Calculated properties

When the elementary step SiBr2I2* → SiBrI2* + Br* on the Si-terminated (210) surface of TiSi (cell with b < c < a) is calculated with rev-vdW-DF2 (remark: this method missed its lab check; an earlier saddle may be higher; it probably has a faster way to split; the saddle is mainly another motion than the bond's breaking), the transition-state energy relative to the gas-phase reactant is -2.09 eV.
When the elementary step H2O* → OH* + H* on Br-covered Mo(110) with 6.2 preadsorbed Br atoms per nm² (cell cross-section 1.12 nm^2) is calculated with RPBE//rev-vdW-DF2 (remark: any barrier to entering the layer is left out), the transition-state energy relative to the gas-phase reactant is 0.54 eV.
We ran r2SCAN+rVV10//rev-vdW-DF2 on the reaction Ru(acac)3* → Ru(acac)2* + acac* on Al-terminated RuAl(100) precovered with 1.2 acac per nm² (1.61 nm² cell, acac: acetylacetonate) (remark: the same calculation in rev-vdW-DF2 missed its lab check on clean surfaces' barriers; the path may rise further; any barrier to entering the layer is left out; only an estimate, as no saddle converged) and found that its transition-state energy relative to the gas-phase reactant is -3.71 eV.
When the reaction Zn(C2H5)Cl* → ZnCl* + C2H5* on Co(0001) is calculated with RPBE//rev-vdW-DF2 (remark: only an estimate, as no saddle converged; a reactant or product has no intact minimum), the transition-state energy relative to the gas-phase reactant is 0.32 eV.
We ran RPBE//rev-vdW-DF2 on the reaction RhH(PF3)4* → RhH(PF3)3* + PF3* on Si-terminated MnP-type RhSi(011) (axes b < a < c) and found that its transition-state energy relative to the gas-phase reactant is 1.38 eV.
We ran RPBE//rev-vdW-DF2 on the reaction Ru(EtCp)(dmpd)* → Ru(EtCp)* + dmpd* on Ru(0001) precovered with 7.5 O per nm² (1.59 nm² cell, dmpd: 2,4-dimethylpentadienyl) (remark: the path may rise further; only an estimate, as no saddle converged) and found that its transition-state energy relative to the gas-phase reactant is 2.57 eV.
When cyclo[CH(CH3)CH2CH2CH2CH2]* → cyclo[C(CH3)CH2CH2CH2CH2]* + H* on Rh(111) is calculated with RPBE//rev-vdW-DF2, the transition-state energy relative to the gas-phase reactant is 1.56 eV.
When the reaction SiF3CH3* → SiF2CH3* + F* on Ru/Si-terminated CsCl-type RuSi(110) is calculated with RPBE//rev-vdW-DF2, the transition-state energy relative to the gas-phase reactant is 1.69 eV.
When the elementary step AlHCl2* + * → AlHCl* + Cl* on Ir(111) is calculated with rev-vdW-DF2 (remark: this method missed its lab check), the transition-state energy relative to the gas-phase reactant is -2.74 eV.
We ran RPBE//rev-vdW-DF2 on the reaction Ti(N(CH3)2)2Cl2* → Ti(N(CH3)2)Cl2* + N(CH3)2* on Si-terminated C54-TiSi2(111) and found that its transition-state energy relative to the gas-phase reactant is 0.39 eV.
We ran RPBE//rev-vdW-DF2 on SiCl3OCH(CH2N(CH3)2)(CH3)* → SiCl2OCH(CH2N(CH3)2)(CH3)* + Cl* on the Ni/Si-terminated NiSi(111) surface (remark: it probably has a faster way to split) and found that its transition-state energy relative to the gas-phase reactant is 1.39 eV.
When the reaction AlH(CH3)2* → Al(CH3)2* + H* on Al-terminated θ-CuAl2(001) precovered with 2.2 acac per nm² (1.83 nm² cell, acac: acetylacetonate) is calculated with r2SCAN+rVV10//rev-vdW-DF2 (remark: the same calculation in rev-vdW-DF2 missed its lab check on clean surfaces' barriers; the layer has a lower arrangement that the search missed; the surface itself rearranges; counts from the reactant's rearranged layer), the transition-state energy relative to the gas-phase reactant is -1.20 eV.
When the reaction Co(tmeda)Cl2* → Co(CH3N(CH2)CH2CH2N(CH3)CH3)Cl2* + H* on Al/Co-terminated CoAl(110) (tmeda: tetramethylethylenediamine) is calculated with RPBE//rev-vdW-DF2, the transition-state energy relative to the gas-phase reactant is 1.13 eV.
We ran r2SCAN+rVV10//rev-vdW-DF2 on loss of one I atom from adsorbed WO2I2 to the surface, forming WO2I* and I*, on Si-terminated WSi2(112) in the tetragonal phase (remark: the same calculation in rev-vdW-DF2 missed its lab check; the saddle is mainly another motion than the bond's breaking) and found that its transition-state energy relative to the gas-phase reactant is -3.48 eV.
When the elementary step SiHCl3* + * → SiHCl2* + Cl* on NiSi2(111) with Si termination is calculated with RPBE//rev-vdW-DF2, the transition-state energy relative to the gas-phase reactant is 1.10 eV.
We ran RPBE//rev-vdW-DF2 on the HCl(a) → Cl(a) + H(a) dissociation step on the Si-terminated Mo3Si(110) facet (remark: the saddle is mainly another motion than the bond's breaking) and found that its transition-state energy relative to the gas-phase reactant is 0.13 eV.
When the reaction Al(CH3CH(CH2)CH3)2(CH3)* → Al(CH3CH(CH2)CH3)2* + CH3* on Al-terminated Al3Ta(110) is calculated with rev-vdW-DF2 (remark: this method missed its lab check), the transition-state energy relative to the gas-phase reactant is -1.01 eV.
When splitting of Co(CH2CHCH2)(CO)3* into Co(CO)3* + CH2CHCH2* on the mixed cobalt/silicon-terminated CoSi(100) surface is calculated with r2SCAN+rVV10//rev-vdW-DF2 (remark: the same calculation in rev-vdW-DF2 missed its lab check; the slab's lower magnetic state isn't used), the transition-state energy relative to the gas-phase reactant is -1.00 eV.
We ran RPBE//rev-vdW-DF2 on the reaction Mo(CO)6* → Mo(CO)5* + CO* on Si-terminated tetragonal MoSi2(112) and found that its transition-state energy relative to the gas-phase reactant is 1.83 eV.
We ran RPBE//rev-vdW-DF2 on the elementary step SiCl4* → SiCl3* + Cl* on the Si-terminated (011) surface of PtSi (axes b < a < c) and found that its transition-state energy relative to the gas-phase reactant is 1.03 eV.
When the reaction SiBr3I* → SiBr2I* + Br* on Si-terminated ZrSi2(021) (axes c < a < b) is calculated with RPBE//rev-vdW-DF2 (remark: the path may rise further; only an estimate, as no saddle converged), the transition-state energy relative to the gas-phase reactant is 0.24 eV.
We ran rev-vdW-DF2 on the dissociation of TaBr5* into TaBr4* and Br* on N-terminated ε-TaN(10-11) (remark: this method missed its lab check; it probably has a faster way to split; a reactant or product has no intact minimum) and found that its transition-state energy relative to the gas-phase reactant is -4.44 eV.